formula  case  method  remark  average Cl nearest-neighbor distance [Å]  distance from Cl to its closest neighboring atom [Å]  longest bond length around Cl [Å]  displacement Δr of Cl relative to the host lattice site [Å]  mean undoped-host bond length at the substitution site [Å]
rutile GeO2 (P42/mnm) with Cl on 1.04% of the O sites (7.5×10²⁰ cm⁻³)  periodic array of neutral dopants, at the undoped r2SCAN lattice, site symmetry mm2  r2SCAN meta-GGA  not checked against measurements  2.184  2.176  2.188  0.09  1.888